As measured, Ir (Fm-3m) has a work function of 5.6 eV (approximate, effective work function of electrode).
Q: What does r²SCAN give for the (331) surface of fcc Ir (space group Fm-3m)?
A: The work function is 5.1 eV.

Q: What does r²SCAN give for the (10-12) surface of Ti2SiC (space group P63/mmc)?
A: The work function is 3.3 eV.

Task: estimate the r²SCAN result for orthorhombic Co2GeLaN(110) surface (space group Cmcm).
Answer: work function 2.5 eV

Task: estimate the r²SCAN result for orthorhombic Al2Si4Ta3(031) surface (space group Fddd).
Answer: work function 4.3 eV